{"formula": "WCr2PtN", "sg": "P4/mmm", "case": "neutral carbon interstitial (C(i)), supercell of 40 atoms", "xc": "PBEsol", "largest atomic shift in the host crystal [angstrom]": 0.143}
{"formula": "(010) In3Al2PSb4 surface", "sg": "Cm", "case": "8.8-Å-thick slab", "xc": "LDA", "E_vac − E_CBM [eV]": 3.97}
{"formula": "PtTe5", "case": "(100) thin film, roughly 10 Å in thickness, outermost Te sites occupied by Se", "xc": "r2SCAN", "work function φ [eV]": 5.45}
{"formula": "Mg3In2Ge3N8", "sg": "P-4", "case": "aluminum substituting for germanium (AlGe) (site 2 of 2), sublattice concentration 1/6", "xc": "HSE06", "remark": "doubtful: the run may have ended in a false, metastable or unconverged electronic or spin state", "theoretical largest E_g near the Fermi energy [eV]": 2.249, "theoretical energy gap between occupied and unoccupied states [eV]": 0.000, "maximum atom-resolved spin moment [μ_B]": 0.208}
{"formula": "(10-10) Bi2AsTe surface", "sg": "R-3m", "case": "6.5-Å-thick slab", "xc": "r2SCAN", "theoretical band gap [eV]": 0.00}
{"formula": "(010) La3Mn2N5 surface", "sg": "Immm", "case": "5.6-Å-thick slab", "xc": "PBEsol", "remark": "not the ground state", "net magnetic moment μ [μB per atom]": 0.22}
{"formula": "Ce4S5O3", "sg": "P-43m", "xc": "PBEsol", "volume [A^3/atom]": 19.2}
{"formula": "Sc4SnBiN2", "sg": "P-6m2", "case": "neutral scandium antisite on the bismuth site (ScBi), 32-atom supercell, elemental reference states", "xc": "r2SCAN+SOC", "remark": "doubtful: it includes the strain energy of another functional's geometry", "energy of formation [eV]": 0.70}
{"formula": "TiNiCuAl", "sg": "F-43m", "xc": "PET-OMat-S (machine-learned potential)", "remark": "without LO-TO splitting", "ω_max(Γ) [cm⁻¹]": 302}
{"formula": "In2B3N5", "sg": "Cm", "case": "neutral nitrogen vacancy (VN) (site 5 of 5), supercell of 30 atoms", "xc": "r2SCAN", "largest atomic shift in the host crystal [angstrom]": 0.453}
{"formula": "LiScAuAl", "sg": "F-43m", "case": "ytterbium substituting for scandium (YbSc), sublattice concentration 1/8", "xc": "r2SCAN", "remark": "doubtful", "ΔE_sub [eV]": 0.49}
{"formula": "(010) V2TaNbO8 surface", "sg": "Immm", "case": "9.8-Å-thick slab", "xc": "r2SCAN", "N(E) within ~0.2 eV of E_F [states/eV per atom]": 0.294, "electron spin polarization in an energy window around E_F [%]": 98.80, "maximum atom-resolved spin moment [μ_B]": 1.976}
{"formula": "LiLuSTe", "sg": "P3m1", "case": "(11-20) surface, 8.2 Å film", "xc": "TASK", "E_vac − E_CBM [eV]": 2.06}
{"formula": "SrS", "case": "(001) film, about 15 Å thick, with Zn for the outermost Sr", "xc": "HSEsol", "ionization energy [eV]": 6.97}
{"formula": "Ca3Mg4La", "sg": "P4/mmm", "case": "neutral Ca interstitial, 32-atom cell, from the pure elements", "xc": "PET-OMAD-S (machine-learned potential)", "remark": "doubtful", "energy of formation [eV]": 2.08}
{"formula": "dimagnesium silicide", "sg": "Fm-3m", "case": "chlorine substituting for silicon (ClSi), sublattice concentration 1/16", "xc": "PBEsol+D3(BJ)", "remark": "doubtful: it includes the strain energy of another functional's geometry", "ΔE_sub [eV]": -0.19}
{"formula": "CoPt2Al4", "sg": "R-3m", "xc": "PBEsol", "min. optical phonon freq. at Γ (imag. as negative) [cm⁻¹]": 80.64}
{"formula": "SnPtS2Se2", "case": "two-dimensional (2D) nanosheet", "xc": "r2SCAN", "remark": "doubtful", "ionization energy [eV]": 5.73}
{"formula": "ramsdellite TiO2", "sg": "Pnma", "case": "Na substituting for Ti, 1 in 8", "xc": "PBEsol", "ΔE_sub [eV]": 10.35}
{"formula": "1T-platinum(IV) selenide", "sg": "P-3m1", "case": "sodium substituting for platinum (NaPt), sublattice concentration 1/18", "xc": "SevenNet-0 (machine-learned potential)", "remark": "doubtful: it includes the strain energy of another functional's geometry", "ΔE_sub [eV]": 0.43}
{"formula": "MnAu3", "sg": "Fmmm", "xc": "HISS", "N(E) within ~0.4 eV of E_F [states/eV per atom]": 0.197, "maximum atom-resolved spin moment [μ_B]": 4.639}
{"formula": "(10-11) Ba2SeH2 surface", "sg": "P-3m1", "case": "10.4-Å-thick slab", "xc": "HSE06", "E_vac − E_CBM [eV]": 0.67}
{"formula": "Ag2Al", "sg": "Cm", "case": "neutral aluminum vacancy (VAl) (site 1 of 2), supercell of 36 atoms, under aluminum-rich conditions", "xc": "HSE06", "remark": "doubtful: it includes the strain energy of another functional's geometry", "energy of formation [eV]": 0.88}
{"formula": "In3Al2N5", "sg": "Imm2", "case": "neutral aluminum vacancy (VAl), supercell of 30 atoms", "xc": "r2SCAN", "total magnetic moment per cell [μ_B]": 3, "maximum atom-resolved spin moment [μ_B]": 0.686}